DFT results

compound & symmetry & method & absorption of a small sphere in water (400 to 700 nm) [μm²/μm³] & absorption of a small sphere in water (700 to 1350 nm) [μm²/μm³] \\
\hline
Co₂As (dicobalt arsenide) & P-62m, #189 & r²SCAN & 13 & 4.0 \\